MnP-type RuP(100), 5.5 Å film by PBE → density of states within about 0.2 eV of the Fermi energy 1.076 states/eV per atom
W3Mo2(010) [Fmmm, #69], 4.5 Å film by r²SCAN → density of states within about 0.2 eV of the Fermi energy 0.861 states/eV per atom
D0a NbNi3(100), 8.5 Å film by WC → density of states within about 0.2 eV of the Fermi energy 0.743 states/eV per atom
NaBi [P4/mmm, #123] by PBEsol → density of states within about 0.2 eV of the Fermi energy 0.383 states/eV per atom, Fermi velocity averaged over the Fermi surface 10.10 10⁵ m/s
VFeBr6 [R3, #146], 2D sheet, 1 layer by rev-vdW-DF2 (remark: not the ground state) → density of states within about 0.2 eV of the Fermi energy 1.552 states/eV per atom, spin polarisation of the electronic states near the Fermi level 10.23 %, largest on-site spin moment 3.577 Bohr magnetons
TiMoN2(10-10) [P-3m1, #164], 7.4 Å film by vdW-DF-cx → density of states within about 0.2 eV of the Fermi energy 0.597 states/eV per atom
orthorhombic Ag3Sn(100), 7.2 Å film by AM05 → density of states within about 0.2 eV of the Fermi energy 0.293 states/eV per atom
HfW2TiO8(010) [Cmmm, #65], 6.9 Å film by r²SCAN → density of states within about 0.2 eV of the Fermi energy 0.491 states/eV per atom
BaAl4(100) [I4/mmm, #139], 9.0 Å film by r²SCAN → density of states within about 0.2 eV of the Fermi energy 0.433 states/eV per atom
Co2CSe [Pmn21], (100) surface, 8.3 Å film by SCAN → density of states within about 0.2 eV of the Fermi energy 0.438 states/eV per atom
TaWMo [Fmm2, #42] by PBEsol → density of states within about 0.2 eV of the Fermi energy 0.471 states/eV per atom, Fermi velocity averaged over the Fermi surface 7.771 10⁵ m/s
WRu(11-20) [R-3m, #166], 5.5 Å film by PBEsol → density of states within about 0.2 eV of the Fermi energy 1.142 states/eV per atom